DFT results

## α-NiS(10-10) in P6_3/mmc, No. 194, 11.8 Å slab
GGA-PBEsol results
density of states within about 0.2 eV of the Fermi level: 0.690 states/eV per atom